Calculated properties

## hydroxylated α-Al2O3(0001) (15.3 bridging OH/nm²), C atom (in a molecule with no bond to the surface; bonded to 3 H and Si; one of 3 alike) of intact adsorbed SiMe3(OEt), adsorbed at a surface density of 0.73 × 10¹⁴ per cm²
PBEsol ΔSCF on r2SCAN+rVV10 geometries results
remark: its lab check passed, but had no case like this
binding energy E_b of the carbon 1s level with respect to the vacuum level of the surface without adsorbates (calibrated to one measured line): 288.99 eV

## (101) surface of α-cristobalite SiO2 bearing 2.4 trimethylsiloxy and 2.4 OH groups per square nanometer, C atom (in a molecule with no bond to the surface; bonded to H, 2 C and Zr; one of 5 alike) of intact adsorbed ZrCp(NMe2)3, adsorbed at a surface density of 0.61 × 10¹⁴ per cm²
HSE06 ΔSCF on r2SCAN+rVV10 geometries results
remark: its lab check passed, but had no case like this; one of several forms of this termination
binding energy E_b of the carbon 1s level with respect to the vacuum level of the surface without adsorbates (calibrated to one measured line): 289.23 eV

## β-Si3N4(0001) (6.0 NH2/nm², 6.0 NH/nm²), C atom (in a molecule with no bond to the surface; bonded to 2 C and 2 Co) of intact adsorbed dicobalt hexacarbonyl tert-butylacetylene, adsorbed at a surface density of 0.67 × 10¹⁴ per cm²
PBEsol ΔSCF on r2SCAN+rVV10 geometries results
remark: its lab check passed, but had no case like this; less sure, as electrons probably drifted into a level that the hole pulls down
binding energy E_b of the carbon 1s level with respect to the vacuum level of the surface without adsorbates (calibrated to one measured line): 289.54 eV

## O(2×2)/Ru(0001) surface with hcp-site O at 1/4 ML coverage, C atom (in C13H17HfO; bonded to 3 H and O) of reacted Hf(MeCp)2Me(OMe) (split into C13H17HfO (on O) and CH3 (on Ru)), adsorbed at a surface density of 0.57 × 10¹⁴ per cm²
r2SCAN ΔSCF on r2SCAN+rVV10 geometries results
remark: its lab check passed, but had no case like this; other products may be lower
C 1s BE (vs. E_F, one-point calibration to experiment): 286.01 eV

## amorphous HfO2 with a surface fluorine density of 6.7 nm⁻², C atom (bonded to 3 F and C; one of 2 alike) of intact adsorbed hexafluoroacetylacetone (enol), adsorbed at a surface density of 0.84 × 10¹⁴ per cm²
HSE06 ΔSCF on r2SCAN+rVV10 geometries results
remark: its lab check passed, but had no case like this; one small patch, and a learned potential made the glass; the surface is metastable, as it has a lower form; a bond of the surface opens
binding energy E_b of the carbon 1s level with respect to the vacuum level of the surface without adsorbates (calibrated to one measured line): 297.82 eV

## hydroxylated monoclinic ZrO2(-111), with 4.5 bridging OH per nm², C atom (bonded to 2 H, C and S) of intact adsorbed BuSH, coverage 0.75 per nm²
r2SCAN ΔSCF on r2SCAN+rVV10 geometries results
remark: its lab check passed, but had no case like this; at best metastable, as a reacted form is lower; a bond of the surface opens
binding energy E_b of the carbon 1s level with respect to the vacuum level of the surface without adsorbates (calibrated to one measured line): 290.11 eV